Q: What does DD-r2SCAN give for the complex formed by fluorine on the oxygen site and yttrium on the zirconium site in baddeleyite (ZrO2) (lowest-energy configuration for each charge state) (remark: not checked against measurements)?
A: The relaxation volume (charge state -1, electron reservoir at the VBM) is 10.1 Å3 and the relaxation volume for q = -1, E_F at the CBM is 9.8 Å3.

Q: What does DFT-HSE06 give for Te on Si's site next to a vacancy of Si in 3C-SiC (F-43m) (in the lowest form on its migration path) (remark: depends on the cell's size; not checked against measurements)?
A: The defect relaxation volume for q = 0 is -2.9 Å3.